| Compound | System | Theory | Remark | Result |
|---|---|---|---|---|
| non-crystalline SiO<sub>2</sub> with 4.1 surface OH groups per square nanometer | reaction [C11H19O2]* + HfCp(NMe2)3 → NMe2* + [C11H19O2]Hf(C5H5)(NMe2)2* (HfCp(NMe2)3 = (cyclopentadienyl)tris(dimethylamido)hafnium) at a full inhibitor layer of 2,2,6,6-tetramethyl-3,5-heptanedione (enol) (bound by Hthd + OH* → C11H19O2* + H2O; 1.4 per nm²), less one molecule per cell,, 1.45 nm² cell, gas at 10 Pa | transition-state theory on rev-vdW-DF2//r2SCAN+rVV10 | not checked against measurements; an unconfirmed saddle; one patch of a glass that a learned potential made; other bonds change too; the slab has a lower form; with estimated vibrations | log10 of the net rate per site in s⁻¹ at 150 °C, ignoring competing reactions -31.9; log10 of the net rate per site in s⁻¹ at 250 °C, ignoring competing reactions -26.8; log10 of the net rate per site in s⁻¹ at 350 °C, ignoring competing reactions -23.3 |
| amorphous InGaZnO4 | In atom (neighbours O at 2.09, 2.11, 2.14, 2.17 and 2.21 Å; nearest metal Zn at 3.12 Å; 5.17 Å from the defect) at an O vacancy (charge +1; the missing O was bonded to 1 In, 1 Ga and 1 Zn; nearest metals In at 1.9 Å, Zn at 2.1 Å, Ga at 2.3 Å, In at 3.0 Å and In at 3.4 Å) | HSE06 on r2SCAN geometries | not checked against measurements; a learned potential made the glass; it may ionize in a larger cell; this method's Ga and In couplings were 30 to 70% too small in two measured radicals; the isotropic part lacks core polarization; this form is never the stable one in HSE06 | ¹¹⁵In isotropic hyperfine coupling constant 103 MHz; A<sub>min</sub>(¹¹⁵In) (hyperfine principal value of smallest magnitude) 101 MHz; intermediate-magnitude principal value of the ¹¹⁵In hyperfine tensor 101 MHz; ¹¹⁵In HFCC (largest-magnitude principal component) 105 MHz |